DFT results

* triclinic Mn2V4O13 (P-1): r2SCAN+U formation energy -2.21 eV/atom
* hexagonal LiBaPO4 (P63): PBE formation energy -2.70 eV/atom